Within rev-vdW-DF2, a P-for-Mo substitution in α-molybdenum ditelluride (1 in every 8 substituted) is found to have an energy of substitution of 2.6 eV. An As-for-Se substitution in Zn<sub>2</sub>Hg<sub>2</sub>SeTe<sub>3</sub> in R3m (1 in every 4 substituted) was studied in PBEsol, where its energy of substitution equals 1.2 eV. A Sr-for-K substitution (12-fold site) in Tl<sub>13</sub>Na<sub>3</sub>K<sub>8</sub> in R-3m (1 in every 8 substituted) was studied in PBEsol, where its energy of substitution equals -0.5 eV. A Sn-for-Sb substitution in copper(I) hexafluoroantimonate in Fm-3m (1 in every 4 substituted) was studied in PET-OMat-S (machine-learned potential), where its energy of substitution equals -0.6 eV. A B-for-C substitution in NbAlCN in P3m1 (1 in every 9 substituted) was studied in PBEsol, where its energy of substitution equals 0.9 eV. Within PET-OMat-S (machine-learned potential), Hf substituting for Sc in ScZrRuCo in P4mm (1 in 8) is found to have an energy of substitution of -0.2 eV. Within r2SCAN+SOC, a Pb-for-Nb substitution (5-fold site) in tetragonal Nb<sub>4</sub>N<sub>3</sub> (1 in every 20 substituted) is found to have an energy of substitution of 5.6 eV. Within vdW-DF3-opt2, Ge substituting for Si in CdSiP2 in I-42d (1 in 8) (remark: doubtful: it includes the strain energy of another functional's geometry) is found to have an energy of substitution of 0.5 eV.